First-principles data

When RuCp2 adsorbed on amorphous SiO2 with 4.1 Si-CH3 per nm² (intact molecule, surface coverage 0.69 nm^-2) is calculated with r2SCAN+rVV10 (remark: one small patch, and a learned potential made the glass), the shortest nonbonded distance from H of the adsorbed species to O of the substrate surface is 2.54 angstrom.